According to r²SCAN, monoclinic FrCs3H4O4 [Cm] has a cell volume per atom of 18.9 Å³ per atom.
At the PET-OMat-S (machine-learned potential) level, monoclinic BiSb3Te6 [C2/c] shows a maximum zone-centre vibrational frequency of the computational cell of 138.9 cm^-1 and an energy relative to the Imm2 ordering of 5.796 meV/atom.
At the r2SCAN+rVV10 level, orthorhombic CCl2F3I [Cmce] (remark: doubtful) shows an effective mass of electrons of 3.39 m0.
According to AM05, tetragonal Ca2NiN2 [I4/mmm] (+1.2% shear strain between [001] and [110]) has a largest local magnetic moment (spin contribution) of 0.935 μ_B.
At the r²SCAN level, cubic niobium (Nb) [Fd-3m] shows a mass density of 8.232 g/cm³, a ⟨d_NN⟩ of 2.865 Å, an a-axis lattice constant of 7.662 Å and a d_min(Nb–any atom) of 2.709 Å. Experiment gives Nb (cubic, Im-3m) a density of 8.57 g/cm³ (298 K).
According to LDA, orthorhombic VClBr3 [Pmn21] (at 0.5 GPa) has a magnetic moment per atom of 0.20 μ_B/atom.
At the LDA (VWN) level, GaBi5 [C2/c] (at 6 GPa) shows an electronic density of states near the Fermi level (within about 0.4 eV) of 0.516 states/eV per atom.
According to PET-OMat-S (machine-learned potential), monoclinic ordered FeAl1.5Ga0.5 [C2] has a minimum optical phonon frequency ω_min at the Γ point (imaginary modes negative) of 106.5 cm^-1.
At the MACE-MPA-0 (machine-learned potential) level, tetragonal ZrRuCoGa [P-42m] shows a G_VRH of 86.58 GPa, an isotropic Young's modulus in the Voigt–Reuss–Hill (VRH) scheme of 224.6 GPa, a maximum zone-centre vibrational frequency of the computational cell of 254.7 cm^-1, an energy relative to the F-43m ordering of 2.393 meV/atom, a Poisson's ratio ν_H in the Hill approximation of 0.297 and a longitudinal wave velocity of the polycrystalline aggregate of 5.778 km s⁻¹.
According to PET-OMat-S (machine-learned potential), tetragonal Zn8In [I4/mmm] has a cell volume per atom of 16.4 Å³ per atom.
At the r²SCAN level, tetragonal FeNi6Cu [P4/mmm] shows an E_f of -0.04 eV atom⁻¹.
According to LDA, hexagonal Mn2Rh3Ge [P63/mmc] (remark: not the ground state; doubtful: it includes the strain energy of another functional's geometry) has an E_f of 0.15 eV atom⁻¹.